First-principles data

## α-cristobalite SiO₂(101) surface with 4.9 single silanol groups per nm², band of the Si-O stretch of OH bonded to Hf and Si (one mode per cell) at the reacting site before the step O-Hf(OMe)3* + H2O → O-Hf(OH)(OMe)2* + MeOH (earlier: Hf(OMe)4 monomer binds at O-H and loses OMe as MeOH), computational cell 1.6 nm² in area
GGA-PBEsol results
remark: not checked against measurements; rough, from few k-points
infrared intensity (per cell, summed over both in-plane directions): 170 km/mol

## adsorbate-free β-Ga₂O₃(010), reaction NH3 → NH2* + H* (dissociative adsorption), slab model with a 1.37 nm² lateral cell
RPBE//r2SCAN+rVV10 results
remark: not checked against measurements
adsorption energy before reaction (negative if bound): -1.31 eV
reaction energy (from the separated reactants to the product): -1.75 eV
reaction energy (from the separated reactants to the product, at the best site found): -2.02 eV

## a-TiSi₂O₆, one Ne atom, at one cell's bottleneck, in a ring of 3 Ti, 4 Si and 7 O atoms, centred 2.22 Å from the nearest atom of the undisturbed glass, closest contact Ne to O 2.40 Å
rev-vdW-DF2 on r2SCAN+rVV10 geometries results
remark: not checked against measurements; a learned potential made the glass
barrier to permeation (highest point of the easiest path through the glass, relative to the free gas): 0.58 eV

## cubic BN (F-43m) with C on 3.12% of the N sites (2.7×10²¹ cm⁻³), periodic array of neutral dopants, at the undoped r2SCAN lattice, site symmetry -43m, no spin-orbit coupling
HSE06 on r2SCAN geometries results
remark: not checked against measurements; another form is close in energy, and other methods may prefer it
spectral weight kept by the unfolded band (at the Fermi surface): 70 %
share of the band on C (at the Fermi surface): 14 %
share of the band on the replaced atom before doping (at the Fermi surface): 2.6 %

## bare Rh(111), ordered monolayer of the thiol C10H5F17S (R-SH → RS* + ½ H2, R = 1H,1H,2H,2H-perfluorodecyl)
r2SCAN+rVV10 on rev-vdW-DF2 geometries results
remark: not checked against measurements; a small difference, which magnifies errors
reaction energy per added molecule (on going from 2.30 to 2.68 per nm², negative if favourable): -3.1 eV
reaction energy per added molecule (on going from 2.68 to 3.22 per nm², negative if favourable): -3.1 eV

## a-Ga-Zn-O (cation ratio Ga:Zn = 1:5), Zn atom (bonded to 4 O; 3.92 Å from the defect) at an O vacancy holding one H (charge +1; as H on metal; the missing O was bonded to 1 Ga and 3 Zn; nearest metals Zn at 1.9 Å, Ga at 2.0 Å, Zn at 2.0 Å, Zn at 2.4 Å and Zn at 3.1 Å)
r2SCAN meta-GGA results
remark: such values missed their lab check; a learned potential made the glass
quadrupole coupling C_Q of ⁶⁷Zn: 13.8 MHz
field-gradient asymmetry η: 0.82

## amorphous Al2O3 on amorphous InGa3Zn2O8, Al atom (bonded to 4 O at 1.79 to 2.11 Å and 1 N at 1.84 Å; bonded to the added N; 3.6 Å into the amorphous Al2O3 from the interface) at an O vacancy with added N (charge -1; 5.4 Å into the amorphous Al2O3 from the interface) in a stack
HSE06 ΔSCF results
remark: atoms' shifts narrowly missed their lab check; one small model of the interface; includes a wider rearrangement of the stack; the frozen core made Al's shifts 12% off in test molecules
core-level Al 2p binding-energy shift (relative to the mean line inside the amorphous Al2O3 without the defect): -0.21 eV

## an As dangling bond (backed by one Al, one Ga and one In) with added S near the interface of Al2O3 on As-terminated In0.5Ga0.5As(001), 0.8 Å into the In0.5Ga0.5As from interface 2, the lower As-terminated (001) face of In0.5Ga0.5As against Al2O3
HISS results
remark: one site in one model; the defect moves or rebonds away from this site; the site was built around H, so may be tight; a lower structure may be missing; the passivant also bonds to other atoms; not checked against measurements
binding energy (positive if bound) relative to a free S atom (charge +1 before and after): 2.68 eV
binding energy (positive if bound) relative to a free S atom (Fermi level at the VBM of In0.5Ga0.5As): 2.84 eV

## nitrogen-on-oxygen substitutional defect in InGaZnO₄ (amorphous, 270 K/ps cooling), charge +1, as N bonded to an O, with O bonded to In at 2.19 Å, In at 2.38 Å, and N bonded to Ga at 1.95 Å, Ga at 1.99 Å, In at 2.24 Å
r2SCAN meta-GGA results
remark: a learned potential made the glass
O-N bond length: 1.504 Å
highest harmonic wavenumber of the defect's atoms, with the host held: 778 cm-1
Bader charge of that O: -0.86 e
Bader charge of that N: -0.92 e

## vapor-phase conversion of SiHCl₃ and SnCl₄ into SiCl₄ and SnHCl₃ by exchange of ligands
ωB97M-V//ωB97X-D3(BJ) results
Eckart tunneling factor at the highest transition state (100 °C): 1
Eckart tunneling factor at the highest transition state (200 °C): 1
Eckart tunneling factor at the highest transition state (300 °C): 1
Eckart tunneling factor at the highest transition state (400 °C): 1

## amorphous In-Ga oxide (In:Ga = 1:1), O atom (bonded to 3 In and 1 Ga; 3.47 Å from the defect) at an O vacancy with one H 4.3 Å away (charge -1; as H on metal; the missing O was bonded to 1 In and 2 Ga; the metals nearest to the vacant site are Ga at 1.6 Å, Ga at 1.7 Å, In at 1.8 Å, Ga at 2.7 Å and Ga at 4.2 Å)
r2SCAN meta-GGA results
remark: such values missed their lab check; a learned potential made the glass; metals trap two of the electrons, and in HSE06 such forms are almost never as stable as charge +1
quadrupole coupling C_Q of ¹⁷O: -4.25 MHz
field-gradient asymmetry η: 0.42

## o-HfO₂ (#29), La substituting for Hf, net charge +1, spin quantum number 1, approx. C1 local symmetry
PBEsol on HSE06 geometries results
remark: a lower, rearranged state exists; the defect's images may have set the spin's place; the electron may be partly the host's own
net spin on all the Hf atoms: -0.04 electrons
net spin on all the La atoms: 0.05 electrons
net spin on all the O atoms: 1.99 electrons

## bilayer of boron phosphide on WSSe (S-W-Se from the bottom) in AbA Cb stacking, stacking order: bottom → top, anions: uppercase, in-plane lattices: strained to match
r2SCAN+rVV10 results
remark: not checked against measurements
computed band gap: 0.78 eV

## aqueous-phase TS2 for Si-N bond dissociation of the silicon nitride cluster Si(NHSiH₃)(NH₂)₂-NHSiH₃ by HF accompanied by HCl, 3 further explicit waters, etchant at 1 mol/L, its parts already together, associative path; at this point: Si-O forms
ωB97M-V/SMD//B3LYP-D4 results
Si-N Wiberg bond order (bond to the leaving group): 0.73
intrinsic atomic orbital charge on the central Si: 1.76 e
intrinsic atomic orbital charge on the leaving N: -1.17 e
Si-O Wiberg bond order (forming bond): 0.15

## AlN, Ca substituting for Al adjacent to a H interstitial, charge -1, spin 1/2, about Cs symmetry, nucleus: Al with 4 N at 1.85 to 1.94 Å and 1 H at 2.00 Å, 2.0 Å from the atom with the most spin, mean of 2 alike
HSE06 hybrid DFT results
remark: this charge is never the stable one; the isotropic part lacks core polarization
isotropic ²⁷Al hyperfine coupling a: -10.0 MHz
axial ²⁷Al hyperfine coupling b (A∥ = a + 2b): 0.97 MHz

## the reaction Cu(hfac)(cod)* → Cu(CF3C(O)CC(CF3)O)(cod)* + H* on Al-terminated θ-CuAl2(001) precovered with 21.9 Cu per nm², 1.83 nm² cell, cod: 1,5-cyclooctadiene, hfac: hexafluoroacetylacetonate
r2SCAN+rVV10//rev-vdW-DF2 results
remark: the same calculation in rev-vdW-DF2 missed its lab check on clean surfaces' barriers; the barrier may be far too high, as the path may not begin at the reactant's lowest pose; counts from the reactant's rearranged layer; the top may be too high, as its layer is in a higher form than the reactant's; the layer is metastable; the clean surface was searched harder than the layer; it binds differently on the clean surface
energy of the transition state less that on the clean surface, both relative to the gas: -0.27 eV